{"compound": "triclinic MgMo3S4", "space_group": "No. 2", "method": "r²SCAN+rVV10", "bulk modulus K [GPa]": 98}
{"compound": "triclinic LiV4O5F7", "space_group": "No. 1", "method": "r²SCAN+U", "bulk modulus K [GPa]": 61}
{"compound": "orthorhombic YAlS3", "space_group": "No. 62", "method": "DFT (r2SCAN)", "bulk modulus K [GPa]": 74}
{"compound": "YNb2Al4", "space_group": "I4/mmm", "method": "DFT (r2SCAN)", "bulk modulus K [GPa]": 120}
{"compound": "tetragonal RuSn2", "space_group": "No. 140", "method": "DFT (PBEsol)", "bulk modulus K [GPa]": 137}
{"compound": "hexagonal HoMn2", "space_group": "No. 194", "method": "DFT (r2SCAN)", "bulk modulus K [GPa]": 57}
{"compound": "cubic Y4Ir7Ga6", "space_group": "No. 229", "method": "DFT (r2SCAN)", "bulk modulus K [GPa]": 157}
{"compound": "Ca2CuIn3", "space_group": "P3m1", "method": "DFT (r2SCAN)", "bulk modulus K [GPa]": 46}
{"compound": "orthorhombic NaNd(CO3)2", "space_group": "No. 26", "method": "r²SCAN+rVV10", "bulk modulus K [GPa]": 88}
{"compound": "ZrNb2C3", "space_group": "Immm", "method": "DFT (r2SCAN)", "bulk modulus K [GPa]": 284}
{"compound": "orthorhombic La3InTe6", "space_group": "No. 36", "method": "r²SCAN+rVV10", "bulk modulus K [GPa]": 39}
{"compound": "Ca3MnO4", "space_group": "R-3m", "method": "DFT (r2SCAN)", "bulk modulus K [GPa]": 127}